DFT results

We ran rVV10 on InBrI2 in P-1 and found that its frequency of the lowest Γ-point optical mode (negative values denote imaginary frequencies) is 26.67 cm⁻¹.